At the r2SCAN+rVV10 level, polar Pca2₁ orthorhombic Hf0.5Zr0.5O2 ((101) film, +2% biaxial strain, Hf16Zr16O64 SQS cell, homogeneous polarization switching via Pbcm with O crossing the cation planes) (remark: this method missed its lab check; real films switch at far lower fields) shows an intrinsic coercive field from the path's steepest slope (forward) of 17.4 MV/cm and an intrinsic coercive field from the path's steepest slope (backward) of 17.5 MV/cm.